First-principles data

According to PBE+D3(BJ), Bi₂Sb₄Se₂Te₇ (Cm) (ε_biax = +1.5% in the (100) plane) has a distance from antimony to the furthest atom in its first coordination sphere of 3.220 Å and a strain perpendicular to the (100) plane of -0.678 %.
At the DFT (LDA) level, ZrS₂ (P2₁/c) (ε_biax = +2.4% in the (001) plane) shows an orientationally averaged effective hole mass (harmonic average) of 0.440 m0.
At the DFT-PBEsol level, tetrataenite (NiFe) (ε_biax = +2% in the (110) plane) shows a magnetization M of 1.6 Bohr magnetons per atom. In experiments on unstrained Fe0.5Ni0.5 (alloy, Fm-3m), the saturation moment per atom is 1.56 μB (single crystal, 300 K, disordered, volume magnetization).
At the DFT-PBE level, SnCdZn₂O₄ (Amm2) shows a ρ of 5.535 g/cc, a mean NN distance of 2.069 Å, a cell parameter a of 3.442 Å, a cell length b of 8.219 Å, a cell parameter along the c axis of 9.033 Å and an average distance from the Sn site to its 4 nearest neighbors of 2.310 Å.
At the revPBE level, wurtzite CuCl (P63mc) (+1.6% uniaxial strain along [1-100], other dimensions held) shows an orientationally averaged effective hole mass (harmonic average) of 1.375 m0, an E(ε) − E(0) of 0.804 meV per atom and a uniaxial stress σ (positive in tension) of 0.727 GPa. Experiment gives unstrained CuCl (F-43m) a hole mass of 2 m_e.
At the DFT-PBEsol level, Al3As2Sb (P3m1) shows an orientationally averaged effective hole mass (harmonic average) of 0.270 m0, a VRH shear modulus G of 33.62 GPa, a VRH Young's modulus of 85.89 GPa, an elastic stiffness coefficient c11 of 113.2 GPa and an elastic stiffness coefficient c12 of 43.71 GPa.
At the DFT-PBEsol level, Mo2Re2ZnAl (Cm) (+2.4% biaxial strain in the (100) plane) shows a cell volume per atom of 15 Å³ per atom.
According to DFT-PBE, PtCoSi₄ (P4/mmm) has an electronic density of states near the Fermi level (within about 0.2 eV) of 0.218 states/eV per atom.
At the DFT-PBEsol level, Ni₆AuCu₂Sn₃ (Immm) shows an E_form of -0.2 eV per atom.
At the PET-OMat-S (machine-learned potential) level, TiNbCo6 (P4/mmm) (-1.5% biaxial strain in the (001) plane) shows an E(ε) − E(0) of 4.563 meV per atom and a direction-averaged in-plane stress σip (positive for tension) of -4.256 GPa.
At the DFT-PBE level, RhRu₂Ni (P3m1) shows a ρ of 11.39 g/cc, a mean NN distance of 2.588 Å, a cell parameter a of 2.702 Å, a cell parameter along the c axis of 8.388 Å and an average distance from the Ru site to its 12 nearest neighbors of 2.656 Å.
At the SevenNet-l3i5 (machine-learned potential) level, Cr₃GaB₄ (Pmmm) (ε_biax = +1.2% in the (001) plane) shows an E(ε) − E(0) of 2.677 meV per atom and a direction-averaged in-plane stress σip (positive for tension) of 3.971 GPa.
According to PBE+U, SrCoF₄ (I4/mcm) has a maximum site-projected spin moment of 2.790 Bohr magnetons.
At the MACE-MPA-0 (machine-learned potential) level, TiNbO4 (Pmma) (-1.5% uniaxial strain along [010]) shows an E(ε) − E(0) of 0.575 meV per atom and a uniaxial stress σ (positive in tension) of -0.639 GPa.
According to PET-OMat-S (machine-learned potential), Ni2TiO4 (Fd-3m) has a bulk modulus B of 178 GPa.
At the GFN1-xTB (tight binding) level, a nanosheet of PbSe (+2% in-plane biaxial strain) (remark: without LO-TO splitting) shows a highest Γ-point phonon frequency of 201 cm-1.
According to DFT (LDA), wurtzite Si₀.₅Ge₀.₅ has a lowest optical-branch frequency at the BZ center (negative for an imaginary mode) of 72.49 cm-1.
At the DFT-PBE level, a nanosheet of ordered In₀.₅AlGa₀.₅Se₃ (+2.4% in-plane biaxial strain) shows a computed energy gap of 0.6 eV.
At the PET-MAD-S 1.6 (machine-learned potential) level, ordered In₀.₄Ga₀.₄Al₀.₂As (R3m) (+2.4% shear, axes [11-20] and [1-100]) shows an E(ε) − E(0) of 1.621 meV per atom and a tangential stress of 0.856 GPa.
At the DFT-PBE level, TiSiO₄ (P2₁) (fixed GeSiO₄ cell) shows a mean NN distance of 1.692 Å and an average distance from the Ti site to its 4 nearest neighbors of 1.817 Å.
At the DFT-PBEsol level, ordered In₀.₅Ga₀.₂₅Al₀.₂₅N (P-4m2) shows a lowest optical-branch frequency at the BZ center (negative for an imaginary mode) of 96.25 cm-1.
According to SCAN, ScNbGa₂ (Pmmm) (remark: doubtful: it includes the strain energy of another functional's geometry) has an E_form of -0.5 eV per atom.
At the RPBE level, CdSnSb₂ (R3m) shows an electronic density of states near the Fermi level (within about 0.2 eV) of 0.204 states/eV per atom and a Fermi velocity averaged over the Fermi surface of 4.499 10⁵ m/s.
According to PET-OMat-S (machine-learned potential), TaSiC₂ (R3m) has a VRH shear modulus G of 88.45 GPa, a VRH Young's modulus of 230.2 GPa, an elastic stiffness coefficient c11 of 353.5 GPa, an elastic stiffness coefficient c12 of 111.8 GPa, an elastic stiffness coefficient c13 of 101.2 GPa and an elastic stiffness coefficient c33 of 400.9 GPa.